Calculated properties

PBE0-D3(BJ)/SMD//B3LYP-D4 run on the aqueous cleavage of the Si-N bond of Si(NH2)2(OH)-NHSiH3 (a cluster model of silicon nitride) by OH⁻, no further explicit waters, etchant at 1 mol/L, associative path (remark: this method missed its lab check; the change with temperature is unreliable; with so few waters the separated reactants lie too high, so the etchant seems too reactive; ωB97M-V's Si-N barriers are far below those from measured etch rates) finished: base-10 logarithm of the per-bond Eyring rate in s⁻¹ at 80 °C and an etchant concentration of 1 mol L⁻¹ = 1.8